DFT (PBEsol) predicts that the neutral Co vacancy in CoFe7 (I4/mmm) (supercell size: 32 atoms, chemical potential limit: Co-rich) has a formation enthalpy of 2.5 eV. DFT (PBEsol) predicts that a neutral Co-on-Ni antisite (site 2 of 3) in CoNi2Pt3 (C2/m) (36-atom supercell, referenced to the pure elements) has a formation enthalpy of 0.0 eV. MACE-MPA-0 (machine-learned potential) predicts that a neutral S self-interstitial in MnS6Y2Zr (R3) (30-atom supercell, referenced to the pure elements) has a formation enthalpy of 0.7 eV. rVV10 predicts that the neutral Ca vacancy in CaGe3S4 (Pm) (32-atom supercell, referenced to the pure elements) has a formation enthalpy of 5.2 eV.